Simulation summary

crystal	system	functional	remark	result
pristine cobalt (0001) substrate	surface Co atom (bonded to 9 Co, and to C of the adsorbate; 0.1 Å above the adsorbate-free surface's top heavy atom; one of 2 alike) beside reacted CoCp2 (split into C10H8Co (on Co) and 2 × H (on Co)), coverage 1.19 per nm²	RPBE ΔSCF on r2SCAN+rVV10 geometries	its lab check passed, but had no case like this; other products may be lower; about the mean of a spin-split line	Co 2p3/2 relative binding energy (substrate line set to zero) 0.01 eV
CoSi2(111) (bare, Si-Co-Si termination)	surface Co atom (bonded to 7 Si, and to C of the adsorbate; 0.4 Å below the adsorbate-free surface's top heavy atom) beside reacted CF3 (split into CF2 (on Co and Si) and F (on Si)), coverage 0.91 per nm²	r2SCAN ΔSCF on r2SCAN+rVV10 geometries	its lab check passed, but had no case like this; other products may be lower	Co 2p3/2 relative binding energy (substrate line set to zero) -0.03 eV; ΔBE_initial(Co 2p3/2) vs. substrate peak 0.10 eV; ΔBE_final(Co 2p3/2) vs. substrate peak -0.13 eV